First-principles data

Task: estimate the HSE06 result for CdHg$_2$Mg$_2$Te$_5$ (space group C222).
Answer: density 5.745 g/cm³, mean distance to the nearest neighbour 2.815 Å, lattice constant a 6.540 Å, lattice constant b 32.45 Å, lattice constant c 6.537 Å and mean distance from Cd to its 4 nearest neighbours 2.840 Å

Task: estimate the r²SCAN result for $\mathrm{Pb_{P}}$ (4-fold site) in MgP$_4$ (magnesium tetraphosphide) (space group P$\bar{1}$) (substitution level 1/24).
Answer: net spin moment of the cell 1 μB and largest spin moment on one atom 0.182 μB

Task: estimate the GAM result for the (11$\bar{2}$0) CaCuSb surface (space group P6$_3$/mmc) (thickness t = 4.4 Å).
Answer: ionization energy 3.90 eV

Q: What does r²SCAN+SOC give for the (100) Fe$_5$Ga surface (space group Cmmm) (thickness t = 3.9 Å)?
A: The magnetic moment is 2.31 μB per atom.

Q: What does PBEsol give for CrF$_6$Mg (space group P312)?
A: The transverse speed of sound in a polycrystal is 3.268 km/s and the elastic Debye temperature is 480.8 K.

Task: estimate the PBEsol result for Sr2N2Cl (space group C2/c).
Answer: elastic Debye temperature 305.2 K

Task: estimate the optB88-vdW result for Hf-site vanadium in AsHfP (space group P4/nmm) (substitution level 1/8).
Answer: density of states within about 0.4 eV of the Fermi level 0.322 states/eV per atom

Q: What does r²SCAN give for monoclinic tungsten trioxide (space group P2$_1$/c)?
A: The formation energy is -2.31 eV per atom.
In the lab, it shows a formation enthalpy of -201.45 kcal/mol (298 K, yellow form).